At the r2SCAN+rVV10 level, a single Cu adatom at an A step (with a square microfacet), with Ag in every second site of its edge, of Cu(111) (remark: the added element's arrangement is assumed) shows a shortest distance to an Cu atom at the bottom of the step of 2.35 Å, a Bader net atomic charge at the bottom of the step of 0.03 e and a Hirshfeld local magnetic moment magnitude at the bottom of the step of 0.00 Bohr magnetons.